Simulation summary

Os solute in scandium trialuminide (No. 221) (chemical potentials bounded by the elemental phases or spontaneous vacancy formation, competing compounds not considered) was studied in PBEsol on r2SCAN geometries (remark: the same calculation in r2SCAN missed its lab check), where its activation energy for Al-vacancy-mediated diffusion at equilibrium under Al-rich conditions, referenced to the most stable site equals 3.87 eV and its equilibrium activation energy for diffusion by the Al vacancy mechanism, relative to its most stable site (Sc-rich limit) equals 3.24 eV.

Within harmonic transition-state theory on r2SCAN+rVV10//rev-vdW-DF2, the reaction of Al(CH3CH(CH2)CH3)2* with NiCl2* to form Al(CH3CH(CH2)CH3)2Cl* and NiCl* on Al-terminated NiAl(100) (remark: the same calculation in rev-vdW-DF2 missed its lab check on barriers) is found to have a log10(kf/s⁻¹) at 200 °C, per site at unit coverages of 5.4, a log10(kf/s⁻¹) at 300 °C, per site at unit coverages of 6.7, a log10(kf/s⁻¹) at 400 °C, per site at unit coverages of 7.6 and a common logarithm of the rate constant of the back reaction in s⁻¹ per site, at 300 °C and unit coverages of 8.1.

Within r²SCAN, the point defect Si_i in β-silicon carbide (total spin moment of 1 μB in the +1 charge state and 0 μB in the 0 charge state) (remark: one charge is never the lowest (negative U); such energies were too low in their lab check) is found to have a vertical transition energy for radiative electron capture, initial charge state +1 of 0.34 eV, a vertical absorption energy for exciting an electron from the defect at charge 0 to the conduction band of 0.88 eV, a classical (Franck-Condon) emission energy for radiative hole capture at charge 0 of 0.84 eV and a vertical valence-band-to-defect transition energy, initial charge +1 of 1.38 eV.

the aqueous cleavage of the Si-O bond of Si(C2H5)(CH3)2-OSiH3 (a cluster model of a silylated oxide or low-k film) by HF2⁻ (3 further explicit waters, etchant at 1 mol/L, associative path) was studied in LC-ωPBE-D3(BJ)/SMD//B3LYP-D4 (remark: this method missed its lab check), where its Gibbs energy change ΔG for forming the prereaction complex from the separated reactants at 25 °C equals 27.7 kJ mol⁻¹, its activation free energy from the separated reactants to the first transition state (Si–F bond formation) at 25 °C equals 95.6 kJ mol⁻¹, its free energy ΔG of the reaction intermediate referenced to infinitely separated reactants (adduct, 25 °C) equals 86.8 kJ mol⁻¹, its Gibbs free energy of TS2 (Si–O bond cleavage with H transfer) relative to the separated reactants at 25 °C equals 89.4 kJ mol⁻¹ and its G_rel of the product complex (25 °C, reference: infinitely separated reactants) equals 32.4 kJ mol⁻¹.

Within HSE06 ΔSCF on r2SCAN+rVV10 geometries, an O atom (in CH4GaO; bonded to H and Ga; accepting an H bond from O) of the adsorbed product of the step O-GaMe2* + H2O → O-GaMe(OH)* + CH4 (earlier: GaMe3 binds at O-H and loses Me as CH4) on (111) facet of In2O3 in the bixbyite structure, hydroxylated to 3.4 bridging OH per nm² (surface coverage 0.56 nm⁻²) (remark: its lab check passed, but had no case like this; the product may have lower forms) is found to have an EB(O 1s) (adsorbate-free surface E_vac = 0, calibrated to one experimental line) of 536.04 eV and an oxygen 1s core-electron binding energy shift (ΔCEBE) from the same level in the substrate of 2.21 eV.

Within HSE06, a C atom (bonded to 1 C at 1.64 Å and 3 Si at 1.91 to 1.94 Å; 1.5 Å from the defect's centre; 1.3 Å into the 4H-SiC from the interface at the Si face (0001) of 4H-SiC) at a regular C-C bond with added NH (charge 0; 0.1 Å into the 4H-SiC from the interface at the Si face (0001) of 4H-SiC) in a stack of SiO2 on 4H-SiC(0001) and (000-1) (model 4) (remark: one small model of the interface; a bond of the stack has broken; the named bond stays whole, and another breaks) is found to have a ground-state IAO charge of C of -0.80 e.

an isolated slab with 8 metal-atom layers built from bulk ferroelectric Pca21 Hf0.5Zr0.5O2 in the (101) orientation (c polar axis, Hf and Zr ordered in alternate planes, -1.5% biaxial in-plane strain, 1 pairs of OH⁻ (positive face) and H⁺ (negative face) per 36 Å² cell) was studied in one-shot HSE06 on r2SCAN+rVV10 orbitals and geometries (remark: not checked against measurements; the bare film is only metastable; sensitive to the arrangement of H), where its ionisation energy minus that of the adsorbate-free film (taken from the bulk valence band edge, mean of both sides) equals -0.42 eV.

Within RPBE//rev-vdW-DF2, the reaction Ir(C2H4)2(acac)* → Ir(CH3C(O)CC(CH3)O)(C2H4)2* + H* on Ir(211) precovered with 2.2 Si per nm² (1.82 nm² cell, acac: acetylacetonate) is found to have a transition-state energy referenced to the vapour-phase reactant of 0.16 eV.

the breaking of the Ga-O bond by H3PO4(aq) in gallium silicate modeled as the cluster Ga(OH)2(H2O)-OSi(OH)3 (with 3 extra explicit water molecules and 1 M etchant, route where the new group first attaches to the metal) was studied in PBE0-D3(BJ)/SMD//B3LYP-D4 (remark: this method missed its lab check; the metal has fewer neighbors than in many solids, so may react far more easily than its film; the metal may hold too few waters; ωB97M-V's barriers on metals are below measured ones; forms with a further bridge, which can be much lower, were left out), where its Δ‡G at 25 °C (greatest increase from the reactants or any preceding local minimum) equals 22.4 kJ mol⁻¹ and its common logarithm of the transition-state theory (TST) rate per bond per second in 1 molar etchant at 25 °C equals 8.9.

Within rev-vdW-DF2, the reaction SiI3OC(CH3)(CHC(CH3)(O))* → acac* + SiI3* on Co/Si-terminated CoSi2(110) (acac: acetylacetonate) (remark: this method missed its lab check; a lower, chelated state may have been missed; a lower path, on which other bonds change too, may exist) is found to have an energy barrier for the surface reaction from the adsorbed initial state of 0.54 eV.

the reaction SiCl4* → SiCl3* + Cl* on Si-terminated NbSi2(10-12) precovered with 6.5 Br per nm² (1.53 nm² cell) was studied in r2SCAN+rVV10//rev-vdW-DF2 (remark: the same calculation in rev-vdW-DF2 missed its lab check on clean surfaces' barriers; the surface itself rearranges; the layer rearranges into a higher form than its reference, and a lower one may exist; DFT didn't follow the whole path), where its energy barrier for the surface reaction from the adsorbed initial state equals 3.13 eV, its transition-state energy referenced to the vapour-phase reactant equals 2.74 eV and its ΔEa,app (covered − clean), with gas-phase reference states equals 2.62 eV.

a shorted capacitor of wurtzite Al0.67Sc0.33N (0001) between Mo(110) electrodes (8 cation planes thick, ordered alloy with zigzag chains of the rarer cation, bcc Mo strained to fit the film, single domain, with Ti in place of the metal of the electrode's first plane at its top interface, at the bottom electrode) was studied in TASK on r2SCAN+rVV10 geometries (remark: the same calculation in r2SCAN+rVV10 missed its lab check; an interface reacted; includes any change in the interface's bonding), where its electron barrier with polarization pointing away from the electrode minus that with it pointing toward the electrode equals -0.44 eV.